DFT results

HSE06 hybrid DFT run on diplatinum silicide (P31m), Re incorporated on the Pt sublattice (4-fold site), on 1 of 18 sublattice sites (remark: doubtful: it includes the strain energy of another functional's geometry) finished: energy of substitution = 2.35 eV